When hexagonal Ru (space group P6₃/mmc, No. 194) (under uniaxial compression along [21̄1̄0], all other stress components relaxed) is calculated with r²SCAN, the smallest eigenvalue ρv² of the acoustic tensor under 10% compressive strain is 133.6 GPa and the smallest eigenvalue ρv² of the acoustic tensor under 12% compressive strain is 90.3 GPa.

We ran r²SCAN on trigonal SiO₂ (space group P3₁21, No. 152) (α-quartz structure, uniaxial tension along [0001], all other stress components relaxed) (remark: past the first instability in r2SCAN) and found that its stiffness of the softest long-wavelength acoustic mode at a tensile strain of 47.5% is 9.0 GPa.

When C (space group Fd-3m) (in compression along [110], other stresses relaxed) is calculated with r²SCAN, the smallest eigenvalue ρv² of the acoustic tensor under 22% compressive strain is 228.9 GPa.

When cubic Ir (space group Fm3̄m, No. 225) ((111)[112̄] shear superimposed on a constant hydrostatic tensile stress of 2 GPa, other stress components relaxed, stress and strain relative to the hydrostatic state) is calculated with r²SCAN (remark: past the first instability in r2SCAN), the minimum eigenvalue of the acoustic tensor at 12.2% shear strain is 56.0 GPa.

When cubic cobalt silicide CoSi₂ (space group Fm3̄m, No. 225) (CaF2-type, under uniaxial tensile stress along [111]) is calculated with r²SCAN (remark: the structure may change to another form before the highest stress), the stiffness of the softest long-wavelength acoustic mode at a tensile strain of 17.5% is 31.3 GPa and the stiffness of the softest long-wavelength acoustic mode at a tensile strain of 22.5% is 31.1 GPa.

We ran r²SCAN on cubic Mo (space group Im3̄m, No. 229) (uniaxial strain ε_zz, z ⊥ (110), ε_xx = ε_yy = ε_xy = 0) and found that its stiffness of the softest long-wavelength acoustic mode at a tensile strain of 15% is 22.6 GPa and its stiffness of the softest long-wavelength acoustic mode at a tensile strain of 18% is 15.3 GPa.

When TiN (space group Fm-3m) (in uniaxial strain normal to (100), lateral lattice held) is calculated with r²SCAN, the stiffness of the softest long-wavelength acoustic mode at a tensile strain of 6% is 143.2 GPa.

When cubic Rh (space group Fm3̄m, No. 225) (uniaxial strain ε_zz, z ⊥ (100), ε_xx = ε_yy = ε_xy = 0) is calculated with r²SCAN (remark: run without spin, though a magnetic state lies lower at the highest stress), the stiffness of the softest long-wavelength acoustic mode at a tensile strain of 6% is 93.1 GPa and the stiffness of the softest long-wavelength acoustic mode at a tensile strain of 9% is 79.2 GPa.

When tetragonal molybdenum silicide MoSi₂ (space group I4/mmm, No. 139) (C11b, uniaxial strain ⊥ (001), transverse lattice vectors fixed) is calculated with r²SCAN (remark: past the first instability in r2SCAN), the stiffness of the softest long-wavelength acoustic mode at a tensile strain of 12% is 72.5 GPa and the stiffness of the softest long-wavelength acoustic mode at a tensile strain of 15% is 35.9 GPa.

We ran r²SCAN on Al (space group Fm-3m) (in uniaxial strain normal to (100), lateral lattice held) (remark: past the first instability in r2SCAN) and found that its stiffness of the softest long-wavelength acoustic mode at a tensile strain of 24% is -1.0 GPa.

We ran r²SCAN+rVV10 on hexagonal BN (space group P6₃/mmc, No. 194) (layered hexagonal structure, in tension along [0001], other stresses relaxed) and found that its stiffness of the softest long-wavelength acoustic mode at a tensile strain of 12.5% is -0.1 GPa.

When hexagonal gallium nitride GaN (space group P6₃mc, No. 186) (WZ, (0001)[11̄00] shear loading, other σ_ij = 0) is calculated with r²SCAN, the minimum eigenvalue of the acoustic tensor at 31.5% shear strain is 17.3 GPa.